First-principles data

BiCu4O3 (P-1) by r2SCAN+rVV10 → ΔE_f -0.52 eV atom⁻¹
Lu3Co2Si3 (Cmcm) by r2SCAN meta-GGA → ΔE_f -0.76 eV atom⁻¹
Mn4Rh2Cu2N (I4/mmm) by r2SCAN meta-GGA → ΔE_f -0.33 eV atom⁻¹
Sr2TiSiO6 (P-1) by r2SCAN meta-GGA → ΔE_f -3.27 eV atom⁻¹
Cu2Ge2O5 (P2/m) by r2SCAN meta-GGA → ΔE_f -1.33 eV atom⁻¹
Co5Ti7N6 (P4/mmm) by r2SCAN meta-GGA → ΔE_f -1.28 eV atom⁻¹
VSi (P213) by r2SCAN meta-GGA → ΔE_f -0.45 eV atom⁻¹
ordered SnTe0.25S0.75 (Pm-3m) by r2SCAN+rVV10 → ΔE_f -0.31 eV atom⁻¹
Zr3Cd2B4 (P-3m1) by r2SCAN meta-GGA → ΔE_f -0.74 eV atom⁻¹
AlTiS3 (Fddd) by r2SCAN+rVV10 → ΔE_f -1.35 eV atom⁻¹
Ti2AuGa (Cmcm) by r2SCAN meta-GGA → ΔE_f -0.52 eV atom⁻¹
Mg3W5Ag2 (P4/nmm) by r2SCAN meta-GGA → ΔE_f -0.04 eV atom⁻¹
Rh4Zn3Si (R-3m) by r2SCAN meta-GGA → ΔE_f -0.66 eV atom⁻¹
Sc2WO5 (C2/m) by r2SCAN meta-GGA → ΔE_f -3.18 eV atom⁻¹
Co2NbTe6 (P-3m1) by r2SCAN+rVV10 → ΔE_f -0.28 eV atom⁻¹
LaCu3O2(CO3) (P-1) by r2SCAN+rVV10 → ΔE_f -1.67 eV atom⁻¹
Sr2MgIn2N4 (C2/c) by r2SCAN meta-GGA → ΔE_f -0.51 eV atom⁻¹
AlNb2O6 (P42/mnm) by GGA-PBEsol → ΔE_f -2.77 eV atom⁻¹
Lu2SnO4 (I4/m) by r2SCAN+rVV10 → ΔE_f -3.09 eV atom⁻¹
Fe3Ge (I4/mmm) by r2SCAN+rVV10 → ΔE_f -0.05 eV atom⁻¹
CuFeSc2O5 (P-6m2) by r2SCAN+U → ΔE_f -2.72 eV atom⁻¹
BaMg2In2N4 (P4_2/n) by r2SCAN meta-GGA → ΔE_f -0.58 eV atom⁻¹
RhVS3 (P3m1) by r2SCAN+rVV10 → ΔE_f -0.81 eV atom⁻¹
Fe8P (P6_3/mmc) by r2SCAN meta-GGA → ΔE_f -0.07 eV atom⁻¹